First-principles data

- gaseous Ga(SiMe3)Cl2, name: dichloro(trimethylsilyl)gallium: G0W0@ωB97X-D3(BJ)//ωB97X-D3(BJ) (remark: not checked against measurements) binding energy of occupied level 8 counted down from the HOMO, degenerate levels counted once 14.4 eV, binding energy of occupied level 9 counted down from the HOMO, degenerate levels counted once 14.6 eV, binding energy of occupied level 10 counted down from the HOMO, degenerate levels counted once 14.9 eV, binding energy of occupied level 11 counted down from the HOMO, degenerate levels counted once 15.2 eV, binding energy of occupied level 12 counted down from the HOMO, degenerate levels counted once 16.6 eV, binding energy of occupied level 13 counted down from the HOMO, degenerate levels counted once 22.6 eV
- gaseous GaMe3(NCMe), name: (acetonitrile)trimethylgallium: G0W0@ωB97X-D3(BJ)//ωB97X-D3(BJ) (remark: not checked against measurements) binding energy of occupied level 8 counted down from the HOMO, degenerate levels counted once 18.4 eV, binding energy of occupied level 9 counted down from the HOMO, degenerate levels counted once 20.7 eV, binding energy of occupied level 10 counted down from the HOMO, degenerate levels counted once 21.2 eV, binding energy of occupied level 11 counted down from the HOMO, degenerate levels counted once 24.1 eV, binding energy of occupied level 12 counted down from the HOMO, degenerate levels counted once 25.9 eV, binding energy of occupied level 13 counted down from the HOMO, degenerate levels counted once 29.8 eV
- gaseous B(NCO)3, name: tris(isocyanato)borane: G0W0@ωB97X-D3(BJ)//ωB97X-D3(BJ) (remark: not checked against measurements) binding energy of occupied level 8 counted down from the HOMO, degenerate levels counted once 22.3 eV, binding energy of occupied level 9 counted down from the HOMO, degenerate levels counted once 29.6 eV, binding energy of occupied level 10 counted down from the HOMO, degenerate levels counted once 30.2 eV, binding energy of occupied level 11 counted down from the HOMO, degenerate levels counted once 34.8 eV
- gaseous MeN=CH2, name: N-methylmethanimine: G0W0@ωB97X-D3(BJ)//ωB97X-D3(BJ) (remark: not checked against measurements) binding energy of occupied level 8 counted down from the HOMO, degenerate levels counted once 23.3 eV, binding energy of occupied level 9 counted down from the HOMO, degenerate levels counted once 28.8 eV